First-principles data

GGA-PBEsol gives a (110) surface slab of MgO (roughly 7 Å in thickness, outermost Mg sites occupied by Ni) a density of electronic states g(E) within roughly 0.2 eV on either side of the Fermi level of 0.464 states/eV per atom, a spin polarization near EF of -96.10 % and a maximum local spin moment of 1.482 μ_B.
GGA-PBE predicts that the (110) surface of rock-salt ZrN (space group Fm-3m) (13.0 Å film) has a density of electronic states g(E) within roughly 0.2 eV on either side of the Fermi level of 0.453 states/eV per atom.
r²SCAN gives the (11-20) surface of 1T-NiTe2 (space group P-3m1) (3.9 Å film) a density of electronic states g(E) within roughly 0.2 eV on either side of the Fermi level of 0.682 states/eV per atom.
LDA predicts that the (10-11) surface of ReFe3 (space group P63/mmc) (8.8 Å film) (remark: doubtful) has a density of electronic states g(E) within roughly 0.2 eV on either side of the Fermi level of 1.207 states/eV per atom.
GGA-PBE predicts that a CaCdZn(010) slab (space group Ima2, orthorhombic) (slab thickness = 8.0 Å) has a density of electronic states g(E) within roughly 0.2 eV on either side of the Fermi level of 0.725 states/eV per atom.
WC gives a (100) surface slab of InBi (approximately 12 Å thick) (remark: doubtful) a density of electronic states g(E) within roughly 0.2 eV on either side of the Fermi level of 0.516 states/eV per atom.
LDA gives AgCdSb₃ (space group I4mm, tetragonal) a density of electronic states g(E) within roughly 0.2 eV on either side of the Fermi level of 0.415 states/eV per atom.
r²SCAN predicts that a B2 TiCo(110) slab (slab thickness = 6.3 Å) (remark: doubtful) has a density of electronic states g(E) within roughly 0.2 eV on either side of the Fermi level of 0.633 states/eV per atom, a spin polarization near EF of 0.13 % and a maximum local spin moment of 1.303 μ_B.